First-principles data

Formula  Theory  Remark  Surface exchange rate per path for the adatom at 25 °C [s⁻¹]  Surface exchange rate per path for the adatom at 100 °C [s⁻¹]
lone Co ad-atom on Au(100)  transition-state theory on RPBE with r2SCAN+rVV10's prefactor  the same calculation in r2SCAN+rVV10 missed its lab check on barriers; the prefactor is assumed, and may be tenfold off  3.1e+10  8.4e+10